DFT-r2SCAN predicts that Ac$_{2}$LuSbO$_{7}$ in Imma has an Ac 5f PDOS per atom integrated over occupied states of 0.4, a mean energy of the filled actinium 5f states measured from the valence band edge of -2.04 eV, a Sb 5s PDOS per atom integrated over occupied states of 0.7, a mean energy of the filled antimony 5s states measured from the valence band edge of -7.98 eV, a Sb 5p PDOS per atom integrated over occupied states of 1.1 and a mean energy of the filled antimony 5p states measured from the valence band edge of -4.59 eV.
DFT-r2SCAN gives Y2Ni2Ir in C2/c an Y 4d PDOS per atom integrated over occupied states of 2.1, a band center ε_4d − E$_{F}$ of occupied Y states of -2.52 eV, a Ni 3d PDOS per atom integrated over occupied states of 8.9, a band center ε_3d − E$_{F}$ of occupied Ni states of -1.93 eV, an Ir 5d PDOS per atom integrated over occupied states of 8.1 and a band center ε_5d − E$_{F}$ of occupied Ir states of -2.81 eV.
r2SCAN+U predicts that CrLi$_{6}$O$_{5}$Br in I$\bar{4}$m2 has a Cr 3d PDOS per atom integrated over occupied states of 4.0, a mean energy of the filled chromium 3d states measured from the valence band edge of -5.07 eV, a Br 4p PDOS per atom integrated over occupied states of 5.6, a mean energy of the filled bromine 4p states measured from the valence band edge of -2.76 eV, an O 2p PDOS per atom integrated over occupied states of 5.1 and a mean energy of the filled oxygen 2p states measured from the valence band edge of -3.59 eV.
DFT-r2SCAN gives In$_{2}$F$_{3}$ in P$\bar{1}$ an In 5s PDOS per atom integrated over occupied states of 1.1, a mean energy of the filled indium 5s states measured from the valence band edge of -4.02 eV, an In 5p PDOS per atom integrated over occupied states of 0.9, a mean energy of the filled indium 5p states measured from the valence band edge of -4.07 eV, a F 2p PDOS per atom integrated over occupied states of 5.5 and a mean energy of the filled fluorine 2p states measured from the valence band edge of -5.39 eV.
r2SCAN+rVV10 gives HfAg$_{3}$TlTe$_{4}$ in P$\bar{4}$3m a Tl 6s PDOS per atom integrated over occupied states of 1.9, a mean energy of the filled thallium 6s states measured from the valence band edge of -4.61 eV, a Tl 6p PDOS per atom integrated over occupied states of 1.1, an Ag 4d PDOS per atom integrated over occupied states of 9.9, a mean energy of the filled silver 4d states measured from the valence band edge of -3.70 eV and a Hf 5d PDOS per atom integrated over occupied states of 3.0.
r2SCAN+rVV10 predicts that YTl$_{3}$Sb$_{2}$Se$_{6}$ in C2/m has a Sb 5p PDOS per atom integrated over occupied states of 2.4, a Se 4p PDOS per atom integrated over occupied states of 4.6 and a mean energy of the filled selenium 4p states measured from the valence band edge of -2.47 eV.
DFT-r2SCAN predicts that GeAs2O4 in P21/c has an As 4p PDOS per atom integrated over occupied states of 1.7, a mean energy of the filled arsenic 4p states measured from the valence band edge of -4.50 eV, an O 2p PDOS per atom integrated over occupied states of 4.9 and a mean energy of the filled oxygen 2p states measured from the valence band edge of -4.12 eV.
r2SCAN+rVV10 predicts that ZrSb in P6$_{3}$/mmc has a Zr 4d PDOS per atom integrated over occupied states of 3.1, a band center ε_4d − E$_{F}$ of occupied Zr states of -2.52 eV, a Sb 5s PDOS per atom integrated over occupied states of 1.5, a band center ε_5s − E$_{F}$ of occupied Sb states of -9.98 eV, a Sb 5p PDOS per atom integrated over occupied states of 3.7 and a band center ε_5p − E$_{F}$ of occupied Sb states of -3.27 eV.
r2SCAN+U predicts that CrLi$_{4}$SbO$_{6}$ in C2 has an O 2p PDOS per atom integrated over occupied states of 5.2 and a mean energy of the filled oxygen 2p states measured from the valence band edge of -2.98 eV.
DFT-r2SCAN gives Ga$_{2}$Co$_{3}$Tb in P6/mmm a Tb 5d PDOS per atom integrated over occupied states of 2.3, a band center ε_5d − E$_{F}$ of occupied Tb states of -2.79 eV, a Co 3d PDOS per atom integrated over occupied states of 7.8, a band center ε_3d − E$_{F}$ of occupied Co states of -2.36 eV, a Ga 4s PDOS per atom integrated over occupied states of 1.1 and a band center ε_4s − E$_{F}$ of occupied Ga states of -7.34 eV.
DFT-r2SCAN predicts that CaYAuGa in P4mm has an Y 4d PDOS per atom integrated over occupied states of 2.2, a band center ε_4d − E$_{F}$ of occupied Y states of -2.52 eV, an Au 5d PDOS per atom integrated over occupied states of 9.7, a band center ε_5d − E$_{F}$ of occupied Au states of -4.85 eV, a Ga 4s PDOS per atom integrated over occupied states of 1.4 and a band center ε_4s − E$_{F}$ of occupied Ga states of -6.06 eV.
r2SCAN+U predicts that Na5MnZr2F15 in Cmcm has a Mn 3d PDOS per atom integrated over occupied states of 5.1, a mean energy of the filled manganese 3d states measured from the valence band edge of -1.77 eV, a Zr 4d PDOS per atom integrated over occupied states of 1.5, a mean energy of the filled zirconium 4d states measured from the valence band edge of -5.55 eV, a F 2p PDOS per atom integrated over occupied states of 5.7 and a mean energy of the filled fluorine 2p states measured from the valence band edge of -4.34 eV.
DFT-r2SCAN gives ZnCuSb$_{2}$ in Amm2 a Sb 5p PDOS per atom integrated over occupied states of 3.7 and a band center ε_5p − E$_{F}$ of occupied Sb states of -3.14 eV.
DFT-r2SCAN gives Ga$_{4}$MgCa in Immm a Ga 4s PDOS per atom integrated over occupied states of 1.2, a band center ε_4s − E$_{F}$ of occupied Ga states of -6.69 eV, a Ga 4p PDOS per atom integrated over occupied states of 2.5 and a band center ε_4p − E$_{F}$ of occupied Ga states of -3.23 eV.
r2SCAN+U gives IrMnCuO$_{6}$ in P$\bar{1}$ an O 2p PDOS per atom integrated over occupied states of 4.8 and a mean energy of the filled oxygen 2p states measured from the valence band edge of -3.66 eV.
DFT-r2SCAN gives RuLa$_{2}$BaO$_{7}$ in P2$_{1}$/c a Ru 4d PDOS per atom integrated over occupied states of 5.4, a mean energy of the filled ruthenium 4d states measured from the valence band edge of -4.75 eV, an O 2p PDOS per atom integrated over occupied states of 4.8 and a mean energy of the filled oxygen 2p states measured from the valence band edge of -2.40 eV.
r2SCAN+rVV10 gives Bi$_{2}$SnLa$_{4}$Se in P2/m a Se 4p PDOS per atom integrated over occupied states of 4.6 and a band center ε_4p − E$_{F}$ of occupied Se states of -3.71 eV.
r2SCAN+rVV10 gives Zn(NH3)2(NH2)Br in P21/c a Br 4p PDOS per atom integrated over occupied states of 5.7 and a mean energy of the filled bromine 4p states measured from the valence band edge of -0.55 eV.
DFT-r2SCAN predicts that La2PtZn3Ge4 in P-4m2 has a La 5d PDOS per atom integrated over occupied states of 2.3, a band center ε_5d − E$_{F}$ of occupied La states of -2.89 eV, a La 4f PDOS per atom integrated over occupied states of 0.2, a band center ε_4f − E$_{F}$ of occupied La states of -1.80 eV, a Pt 5d PDOS per atom integrated over occupied states of 9.0 and a band center ε_5d − E$_{F}$ of occupied Pt states of -3.53 eV.
DFT-r2SCAN gives VTaO$_{5}$ in P4/n a Ta 5d PDOS per atom integrated over occupied states of 2.3, a mean energy of the filled tantalum 5d states measured from the valence band edge of -3.55 eV, a V 3d PDOS per atom integrated over occupied states of 2.9, a mean energy of the filled vanadium 3d states measured from the valence band edge of -3.61 eV, an O 2p PDOS per atom integrated over occupied states of 4.8 and a mean energy of the filled oxygen 2p states measured from the valence band edge of -2.41 eV.
DFT-r2SCAN predicts that TiRb$_{4}$O$_{4}$ in P$\bar{1}$ has a Rb 4p PDOS per atom integrated over occupied states of 6.0, a mean energy of the filled rubidium 4p states measured from the valence band edge of -10.00 eV, a Ti 3d PDOS per atom integrated over occupied states of 2.2, a mean energy of the filled titanium 3d states measured from the valence band edge of -1.63 eV, an O 2p PDOS per atom integrated over occupied states of 5.2 and a mean energy of the filled oxygen 2p states measured from the valence band edge of -1.04 eV.
DFT-r2SCAN predicts that ordered Ba$_{0.5}$Sr$_{0.5}$Si in Pmc2$_{1}$ has a Ba 5p PDOS per atom integrated over occupied states of 6.0, a band center ε_5p − E$_{F}$ of occupied Ba states of -13.97 eV, a Si 3p PDOS per atom integrated over occupied states of 3.6 and a band center ε_3p − E$_{F}$ of occupied Si states of -2.44 eV.
DFT-r2SCAN gives BaGa2Ge2 in Cmcm a Ba 5p PDOS per atom integrated over occupied states of 5.9, a band center ε_5p − E$_{F}$ of occupied Ba states of -14.37 eV, a Ga 4s PDOS per atom integrated over occupied states of 1.1, a band center ε_4s − E$_{F}$ of occupied Ga states of -6.92 eV, a Ga 4p PDOS per atom integrated over occupied states of 2.2 and a band center ε_4p − E$_{F}$ of occupied Ga states of -3.68 eV.
DFT-r2SCAN predicts that LaRhGa4 in Cmcm has a La 5d PDOS per atom integrated over occupied states of 2.3, a band center ε_5d − E$_{F}$ of occupied La states of -2.57 eV, a La 4f PDOS per atom integrated over occupied states of 0.2, a band center ε_4f − E$_{F}$ of occupied La states of -1.61 eV, a Rh 4d PDOS per atom integrated over occupied states of 8.4 and a band center ε_4d − E$_{F}$ of occupied Rh states of -2.77 eV.
r2SCAN+rVV10 predicts that C14H16N2S4 in C2/c has a C 2p PDOS per atom integrated over occupied states of 2.9, a mean energy of the filled carbon 2p states measured from the valence band edge of -5.20 eV, a H 1s PDOS per atom integrated over occupied states of 0.7, a mean energy of the filled hydrogen 1s states measured from the valence band edge of -5.79 eV, a N 2p PDOS per atom integrated over occupied states of 3.6 and a mean energy of the filled nitrogen 2p states measured from the valence band edge of -3.30 eV.
r2SCAN+rVV10 gives Pa$_{2}$Se$_{4}$Br in Ima2 a Pa 6d PDOS per atom integrated over occupied states of 2.6, a Pa 5f PDOS per atom integrated over occupied states of 1.7, a band center ε_5f − E$_{F}$ of occupied Pa states of -1.94 eV, a Se 4p PDOS per atom integrated over occupied states of 4.2, a band center ε_4p − E$_{F}$ of occupied Se states of -3.16 eV and a Br 4p PDOS per atom integrated over occupied states of 5.1.
r2SCAN+U+rVV10 predicts that Mn$_{2}$CdRb$_{3}$Cl$_{9}$ in P$\bar{3}$m1 has a Cl 3p PDOS per atom integrated over occupied states of 5.7 and a mean energy of the filled chlorine 3p states measured from the valence band edge of -1.89 eV.
DFT-r2SCAN gives Zn$_{2}$Pd$_{8}$S in Immm a Pd 4d PDOS per atom integrated over occupied states of 9.4, a band center ε_4d − E$_{F}$ of occupied Pd states of -2.70 eV, a Zn 3d PDOS per atom integrated over occupied states of 10, a band center ε_3d − E$_{F}$ of occupied Zn states of -6.95 eV, a S 3p PDOS per atom integrated over occupied states of 4.3 and a band center ε_3p − E$_{F}$ of occupied S states of -6.03 eV.
DFT-r2SCAN gives Au$_{2}$RuLa$_{8}$C in P$\bar{1}$ an Au 5d PDOS per atom integrated over occupied states of 9.6, a band center ε_5d − E$_{F}$ of occupied Au states of -4.75 eV, a C 2p PDOS per atom integrated over occupied states of 3.1 and a band center ε_2p − E$_{F}$ of occupied C states of -1.79 eV.
r2SCAN+rVV10 gives C$_{12}$H$_{8}$MnN$_{6}$O$_{5}$ in P$\bar{1}$ a N 2p PDOS per atom integrated over occupied states of 3.1, a mean energy of the filled nitrogen 2p states measured from the valence band edge of -5.43 eV, a H 1s PDOS per atom integrated over occupied states of 0.6 and a mean energy of the filled hydrogen 1s states measured from the valence band edge of -7.72 eV.
DFT-r2SCAN gives InAuBa$_{2}$ in P4/mmm an In 5p PDOS per atom integrated over occupied states of 2.9 and a band center ε_5p − E$_{F}$ of occupied In states of -0.96 eV.
DFT-r2SCAN gives Be$_{17}$W$_{2}$ in R$\bar{3}$m a W 5d PDOS per atom integrated over occupied states of 4.9 and a band center ε_5d − E$_{F}$ of occupied W states of -2.78 eV.